Computed values

formula, case, method, remark, ΔEr for forming the adsorbed products from the non-interacting reactants [eV], reaction energy between isolated reactants and isolated products [eV], product desorption energy [eV]
"TiN(111) ending in a complete oxygen layer at the would-be nitrogen sites, with every third O atom bonded to H", "reaction O-H* + Si(nPr)(OMe)3 → O-Si(nPr)(OMe)2* + MeOH (Si(nPr)(OMe)3 = trimethoxy(propyl)silane), supercell area of 0.93 nm²", optB88-vdW//r2SCAN+rVV10, not checked against measurements, -1.58, -0.91, 0.67